First-principles data

* TaBSn2 (P3m1): DFT (r2SCAN) lowest zone-center optical phonon frequency (negative if imaginary) 77.37 cm^-1
* cesium peroxide (CsO) (Immm), under 4 GPa pressure: DFT-PBE lowest zone-center optical phonon frequency (negative if imaginary) 77.91 cm^-1
* anatase titanium dioxide, under uniaxial strain of -2% in the [001] direction: revPBE lowest zone-center optical phonon frequency (negative if imaginary) 70.84 cm^-1
* TaSi5Ge6 (C2): GFN1-xTB (tight binding) lowest zone-center optical phonon frequency (negative if imaginary) 50.42 cm^-1
* Y2ScInN4 (C2/m), -1.2% uniaxial strain along [001]: DFT-PBEsol lowest zone-center optical phonon frequency (negative if imaginary) 107.5 cm^-1, average high-frequency dielectric constant 9.482
* Pb3Zr2O7 (I4/mmm): DFT-PBE lowest zone-center optical phonon frequency (negative if imaginary) -106.9 cm^-1
* In2AlAs2Sb (Imm2), under uniaxial strain of -2% in the [001] direction: DFT (LDA) lowest zone-center optical phonon frequency (negative if imaginary) 45.83 cm^-1
* B1 sodium chloride, under uniaxial strain of +2% in the [001] direction: PET-MAD-S 1.6 (machine-learned potential) lowest zone-center optical phonon frequency (negative if imaginary) 143.7 cm^-1
* gamma-InSe (R3m): r2SCAN+D3(BJ) lowest zone-center optical phonon frequency (negative if imaginary) 40.55 cm^-1
* Sb2SSeTe (R3m), biaxial ε∥ = +0.75%, (0001) plane: PBE+D3(BJ) lowest zone-center optical phonon frequency (negative if imaginary) 48.84 cm^-1
* AlB2-type titanium diboride, biaxial ε∥ = -1%, (11-20) plane: SevenNet-0 (machine-learned potential) lowest zone-center optical phonon frequency (negative if imaginary) 356.2 cm^-1
* SiC7 (P-43m): MEAM (force field) lowest zone-center optical phonon frequency (negative if imaginary) 543.2 cm^-1
* Si2GeSn (P-4m2), -2% uniaxial strain along [001]: DFT (LDA) lowest zone-center optical phonon frequency (negative if imaginary) 67.00 cm^-1
* HfTi2N3 (P-3m1): PET-MAD-S 1.6 (machine-learned potential) lowest zone-center optical phonon frequency (negative if imaginary) 129.9 cm^-1
* VWGe4 (Pmc21): PET-OMat-S (machine-learned potential) lowest zone-center optical phonon frequency (negative if imaginary) 92.01 cm^-1
* hexagonal-diamond germanium, biaxial ε∥ = +2.4%, (0001) plane: DFT-PBE lowest zone-center optical phonon frequency (negative if imaginary) 52.22 cm^-1
* H2HfTeO6 (R-3): PET-MAD-S 1.6 (machine-learned potential) lowest zone-center optical phonon frequency (negative if imaginary) -1396 cm^-1
* ordered Rb0.5Na0.5F (R-3m), in the unit cell of CsNaF2: DFT-PBE lowest zone-center optical phonon frequency (negative if imaginary) 42.94 cm^-1, average high-frequency dielectric constant 1.960, direction-averaged n(0) 1.400, ne − no -0.001
* In2AlAs3 (P3m1): PBE+D3(BJ) lowest zone-center optical phonon frequency (negative if imaginary) 32.49 cm^-1
* AuAlC2O6 (R-3): MACE-MPA-0 (machine-learned potential) (remark: doubtful: it relaxed to a cell whose proportions differ from the given one's by over 8%) lowest zone-center optical phonon frequency (negative if imaginary) 12.58 cm^-1
* Ta4Ge3C (P-43m): DFT (LDA) lowest zone-center optical phonon frequency (negative if imaginary) -67.99 cm^-1
* WPtSi (Amm2): SevenNet-l3i5 (machine-learned potential) (remark: doubtful: it relaxed to a cell whose proportions differ from the given one's by over 8%) lowest zone-center optical phonon frequency (negative if imaginary) -76.15 cm^-1
* alpha-GeTe (R3m): DFT (r2SCAN) lowest zone-center optical phonon frequency (negative if imaginary) 102.7 cm^-1
* VFeBi (F-43m): DFT-PBEsol lowest zone-center optical phonon frequency (negative if imaginary) 193.9 cm^-1
* ordered Cd0.5Zn0.5Te (R3m), under biaxial strain of -3.6% in the (0001) plane, other dimensions fixed: PET-OMat-S (machine-learned potential) lowest zone-center optical phonon frequency (negative if imaginary) 29.52 cm^-1
* ScInN2 (R-3m): DFT (r2SCAN) lowest zone-center optical phonon frequency (negative if imaginary) 137.8 cm^-1, average high-frequency dielectric constant 8.129
* wurtzite copper hydride, biaxial ε∥ = +2%, (10-10) plane: DFT-PBE lowest zone-center optical phonon frequency (negative if imaginary) 82.79 cm^-1
* NiAl2 (P-3m1), biaxial ε∥ = +1%, (0001) plane: DFT (r2SCAN) lowest zone-center optical phonon frequency (negative if imaginary) 175.2 cm^-1
* Pt2Ga (P-62m): PET-OMat-S (machine-learned potential) lowest zone-center optical phonon frequency (negative if imaginary) 43.53 cm^-1
* ordered Sc0.4Ga0.4Al0.2N (C2/m): MACE-MPA-0+D3(BJ) (machine-learned potential) lowest zone-center optical phonon frequency (negative if imaginary) 32.64 cm^-1
* L10 FeNi, under uniaxial strain of -2% in the [110] direction: DFT-PBEsol lowest zone-center optical phonon frequency (negative if imaginary) 205.9 cm^-1
* InGa5P6 (Cm), biaxial ε∥ = +3%, (001) plane: r2SCAN+D3(BJ)-ATM lowest zone-center optical phonon frequency (negative if imaginary) 64.90 cm^-1